Computed values

Task: estimate the GFN1-xTB (tight binding) result for SiC₃ in P4̄m2, tetragonal (remark: doubtful: the cell and its end members may not have kept one structure).
Answer: ΔH_mix from the Fd3̄m end members Si and C 585.2 meV atom⁻¹

Task: estimate the PBE result for 3C-silicon carbide in F4̄3m, cubic (remark: doubtful: it includes the strain energy of another functional's geometry).
Answer: ΔH_mix from the Fd3̄m end members Si and C -269.1 meV atom⁻¹